Simulation summary

Within r²SCAN+rVV10, the reaction RuO4 → RuO3* + O* at a full inhibitor layer of hexanethiol (bound by HexSH → C6H13S* + ½ H2; 5.6 per nm²) on bare TiN(100) surface (1.78 nm² cell) (remark: its electronic state is in doubt; other bonds change too; the inhibitors move aside, over an unknown barrier) is found to have a Bader net atomic charge of the reacting Ti at the saddle point of 2.04 e, a Bader net atomic charge of the reacting Ru at the saddle point of 1.69 e and a Bader net atomic charge of the reacting O at the saddle point of -0.97 e.